Q: What does r2SCAN with HSE06 band edges give for a lithium-on-magnesium substitution in BaSrMgSi2O7 (P2_1) (remark: further charges may be stable)?
A: The unpaired electrons (charge 0) is 1 and the unpaired electrons (charge -1) is 0.00.

Q: What does r2SCAN with HSE06 band edges give for a gold-on-silicon substitution in zincblende GeSi (remark: further charges may be stable)?
A: The emission width at 300 K (hole capture at charge -1) is 0.22 eV.

Task: estimate the r2SCAN+U result for Cs and K on each other's sites in Cs4KLiFe2F12 (R-3m) (charge: 0).
Answer: energy to exchange two nearby atoms 1.19 eV

Q: What does r2SCAN meta-GGA give for Y2Fe17C3 (R-3m)?
A: The nearest neighbours (Fe–C) is 1.89 Å, the nearest neighbours (Fe–Fe) is 2.41 Å and the nearest neighbours (Y–C) is 2.52 Å.

Q: What does r2SCAN meta-GGA give for the TiTa4W3(010) surface (Pmmm) (Ta2W2 termination above TiTa2W and, on the other side, TiTa2W termination above Ta2W2)?
A: The mean surface energy is 2.88 J/m² and the mean tensile surface stress averaged over directions is 3.2 N/m.

Task: estimate the HSE06 hybrid DFT result for the fluorine-silicon pair (F_N–Si_Ga) in hexagonal GaN.
Answer: net spin moment (charge +3) 0 μB and net spin moment (charge +1) 0 μB

Q: What does r2SCAN+rVV10 give for the Sb2Se3(110) surface (Fdd2) (SbSe termination above Se)?
A: The theoretical gap at face is 0.30 eV.

Q: What does r2SCAN with HSE06 band edges give for a magnesium-on-indium substitution in Bi3In5S12 (C2/m) (Wyckoff position 2c at (0, 0, 0.5), growth conditions giving the defect its lowest formation energy)?
A: The formation energy with Fermi level in mid gap is 0.14 eV.